Within PET-OMAD-S (machine-learned potential), Ga2InP2Sb (P3m1) is found to have an elastic constant C44 of 25.05 GPa, a Poisson's ratio (Hill average) of 0.296, a Vickers hardness (empirical estimate) of 4.426 GPa, a longitudinal speed of sound in a polycrystal of 4.524 km/s, a transverse speed of sound in a polycrystal of 2.435 km/s and an elastic Debye temperature of 278.6 K.
cubic perovskite lead titanate (started as Pmmm) was studied in PBEsol0, where its calculated smallest direct gap equals 3.398 eV.
Within HSEsol, YScO3 (R32) is found to have a calculated smallest direct gap of 6.148 eV.
CsCl-type TlBr (Pm-3m) was studied in GGA-PBEsol, where its hole mass (harmonic mean over directions) equals 0.301 m_e, its shear modulus (Hill average) equals 11.18 GPa, its Young's modulus (Hill average) equals 29.53 GPa, its elastic constant C11 equals 43.87 GPa and its elastic constant C12 equals 19.26 GPa. Experiment gives it a hole mass of 0.7 m_e (cubic, polaron), a shear modulus of 8.9 GPa, a Young's modulus of 23 GPa, a C11 of 37.8 GPa (cubic, single crystal, 293 K) and a C12 of 14.8 GPa (single crystal, 293 K, ultrasonic).